First-principles data

V3GaC2 (P63/mmc); r2SCAN; absorptive part ε2 of the interband dielectric function averaged from 800 to 2500 nm 33
Nb3Br7Cl (P3m1); r2SCAN+rVV10; shortest Nb–Cl distance 2.44 Å; shortest Nb–Br distance 2.57 Å
AuCsF4 (#71); r2SCAN shifted to the HSE06 gap; zero-frequency electronic refractive index 1.62; optical dielectric constant 2.64; 589 nm refractive index 1.64; long-wavelength birefringence 0.187; refractive-index anisotropy at 589 nm 0.203; Abbe no. 46
ordered Na0.2Li0.8Cl (#12); r2SCAN; V/N 17.8 Å³/atom
Li4Ni3FeP4O16 (#6); r2SCAN+U shifted to the HSE06 gap; refractive index for 589 nm light polarised parallel to the b-axis 1.73; index of refraction at 589 nm for light polarized 16° from the c-axis 1.75; n (λ = 589 nm, E at 16° to a) 1.75
AlBaGeH (#156); r2SCAN; electron DOS effective mass 1.8 mₑ; CB effective density of states at room temperature 5.9e+19 per cm³; energy distance from the lowest conduction band to the next 1.49 eV; effective mass (holes) 0.69 mₑ; hole density-of-states effective mass 1.4 mₑ; effective valence band density of states (300 K) 4e+19 per cm³
AlNaRb2O3 (#12); r2SCAN; Al NQCC (absolute value) 11.0 MHz; highest Al NQR frequency 3.29 MHz
AlCo5 (#189); r2SCAN; bulk modulus B0 203 GPa
MnPt3Ga (C2/c); r2SCAN; largest sphere-integrated spin magnetisation 3.93 μB
ZnRhRuV (#216); r2SCAN; partial DOS of V 3d states at EF per eV and V atom 0.29; partial DOS of Ru 4d states at EF per eV and Ru atom 0.085; partial DOS of Rh 4d states at EF per eV and Rh atom 0.090; partial DOS of Zn 3d states at EF per eV and Zn atom 0.005
In3Rh2Ca (#63); r2SCAN; real part of the dielectric function at 633 nm -2.9; ε2 at 633 nm 14
IrFe2Sr3O9 (#164); r2SCAN+U shifted to the HSE06 gap; ordinary-ray index of refraction at a wavelength of 589 nm 2.97; refractive index for 589 nm light polarised parallel to the c-axis 3.25
NpLa3Rb4Se8 (#166); r2SCAN+rVV10; effective hole mass parallel to the ab plane 2.0 mₑ; effective mass of holes in the c direction 27 mₑ
Ni4LaSi (#65); r2SCAN; 5d orbital population per La atom (occupied states) 2.5; EF-referenced center of mass of the occupied La 5d partial DOS -3.03 eV; 4f orbital population per La atom (occupied states) 0.3; EF-referenced center of mass of the occupied La 4f partial DOS -2.03 eV; 3d orbital population per Ni atom (occupied states) 8.9; EF-referenced center of mass of the occupied Ni 3d partial DOS -2.01 eV
TcNaRbO4 (#82); HSE06; calculated band-gap energy 1.63 eV
InCuHf (#186); r2SCAN; partial DOS of Hf 5d states at EF per eV and Hf atom 0.42; partial DOS of Cu 3d states at EF per eV and Cu atom 0.065; partial DOS of In 5s states at EF per eV and In atom 0.003; partial DOS of In 5p states at EF per eV and In atom 0.12